Gd3Ag3Ge2Si in P-62m by r2SCAN -> ΔH$_f$ -0.65 eV per atom
Zn$_2$Ni$_9$Fe in P4/mmm by r2SCAN -> μ_0M_s 0.70 T, P(E$_F$) -44 %